DFT results

DFT-r2SCAN predicts that triclinic BaHgP$_2$O$_7$ (P-1, #2) has a conduction-band effective mass of 0.66 m_e.